HSE06-D3(BJ)//r2SCAN+rVV10 gives the reaction O-H* + SiMe3(OMe) → O-SiMe3* + MeOH (SiMe3(OMe) = methoxytrimethylsilane) on amorphous Al₂O₃ surface with an OH density of 7.2 nm⁻² (slab cell with a surface area of 1.11 nm²) (remark: r2SCAN+rVV10 missed its lab check on barriers; crowded by its periodic images; one patch of a glass that a learned potential made; the slab has a lower form) an activation energy from the adsorbed state of 1.30 eV and a ΔE_TS (vs. separated reactants) of 0.13 eV.